DFT results

Compound	System	Method	⁶⁹Ga quadrupole coupling constant [MHz]	net spin within the atom's Voronoi cell [electrons]
GaN	Ca_Ga-S_N complex, charge +1, spin 1/2, about Cs symmetry, nucleus: Ga with 4 N at 1.90 to 2.02 Å, 2.02 Å from the atom with the most spin	PBEsol on HSE06 geometries	24.4	-0.001